Q: What does revPBE give for a (112̄0) slab of Pb2 S1 Se1 [R3̄m] (8.5 Å film)?
A: The EA is 3.28 eV.

Q: What does GGA-PBE give for a (001) slab of Al12 Mo1 [Im3̄] (3.8 Å film) (remark: doubtful: it includes the strain energy of another functional's geometry)?
A: The surface formation energy is 1.21 J m-2.

Task: estimate the rSCAN result for Hf1 N6 W3 Zr2 [P3].
Answer: calculated E_gap 0.00 eV

Task: estimate the HSE06 hybrid DFT result for Li2 N2 O5 S1 [C2].
Answer: calculated E_gap 2.56 eV

Q: What does GGA-PBE give for neutral Si on the C site (3-fold site) in C2 Si1 W1 [P6₃mc] (32-atom cell)?
A: The electronic DOS in a window of about ±0.4 eV centered on the Fermi energy is 0.409 states/eV per atom.

Task: estimate the PBE0@PBE result for Ge1 Se6 Sn2 [C2/m].
Answer: calculated maximum gap around the Fermi energy 1.147 eV and calculated HOMO-LUMO gap 1.147 eV

Task: estimate the PET-OMat-S (machine-learned potential) result for Al1 Ga1 Ni1 Ru1 [P4mm].
Answer: VRH shear modulus G 81.92 GPa, isotropic Young's modulus in the Voigt–Reuss–Hill (VRH) scheme 211.5 GPa, elastic modulus C11 246.8 GPa, elastic modulus C12 130.7 GPa, elastic modulus C13 120.6 GPa and elastic modulus C33 280.5 GPa

Task: estimate the r2SCAN meta-GGA result for Co1 Ni1 Pt2 [I4/mmm].
Answer: calculated E_gap 0.00 eV